Calculated properties

According to r2SCAN+rVV10, the reaction Zr-O + H2O → Zr-OH + H-O of one molecule with one Zr-O bond in non-crystalline ZrO2 (after reaction at a single typical 2.05 Å bond, target Zr originally 7-fold coordinated by O, leaving O 3-fold by Zr at 98° and 140° to the bond) (remark: a learned potential made the glass; other bonds change too; the attacked bond doesn't fully break) has a Zr···O separation of the attacked centre and the leaving atom of 2.19 angstrom, a r(Zr_attacked–O_molecule) of 2.25 angstrom, an internuclear distance r from the transferred H to the O of the attacking molecule of 3.43 angstrom and a distance d(O–H) between the leaving and transferred atoms of 1.02 angstrom.